Calculated properties

borophosphosilicate glass (Si28B6P4O75, B:P:Si = 3:2:14), one CO molecule, at one cell's bottleneck, in a ring of 5 Si, 1 B, 1 P and 7 O atoms, centred 2.26 Å from the nearest atom of the undisturbed glass, closest contact C to B 2.58 Å by r2SCAN+rVV10 (remark: the glass is a bond-switching model) -> length of the diffusive jump over the energy barrier 7.1 Å, maximum net host-atom displacement Δr_max for the jump 0.1 Å, ETS − E(shallower site) for that single hop at coarser settings 0.89 eV, energy barrier for that single jump from its lower-energy side at coarser settings 0.89 eV
gaseous Y(vinyl)Cl2⁺, doublet, rearranged, cation of: dichloro(vinyl)yttrium by ωB97X-D3(BJ) -> Hirshfeld charge on Y 1.03 e, q_Hirshfeld per Cl atom -0.20 e, Hirshfeld spin on Y 0.09, Hirshfeld spin population ρ_spin of each Cl 0.01
the reactant complex of the gas-phase reaction HfI4 + Si(CH3)(OSiH3)3 → Hf(CH3)I3 + SiI(OSiH3)3, singlet; second reactant: a molecular model of a methyl; surface modeled: a low-k organosilicate by ωB97X-D3(BJ) -> silicon–iodine distance for the bond that the reaction forms 3.74 Å, Mayer bond index of the Si-I bond that the reaction creates 0.00
clean platinum (111) surface, tetrakis(dimethylamido)hafnium adsorbed on a full inhibitor layer of butanethiol (bound by BuSH → C4H9S* + ½ H2; 5.4 per nm²), less one molecule per cell,, A = 1.67 nm² per cell by transition-state theory on optB88-vdW//r2SCAN+rVV10 (remark: not checked against measurements; with estimated vibrations) -> kB T² d ln k_des/dT for molecular desorption at 250 °C 1.06 eV, log10[k_des,mol (s⁻¹)] at 150 °C 6.4, log10[k_des,mol (s⁻¹)] at 250 °C 8.9, log10[k_des,mol (s⁻¹)] at 350 °C 10.5